First-principles data

r2SCAN gives V_O near the a-La2O3/a-SiO2 interface (4.9 Å into the amorphous La2O3 from interface 2, at a site bonded to 4 La) (remark: one site in one model; the glass itself may hold the carrier; the defect moves or rebonds away from this site; a lower structure may be missing; the same calculation in HSE06 missed its lab check) a (+2/+1) charge transition level above the VBM of amorphous La2O3 of 3.20 eV.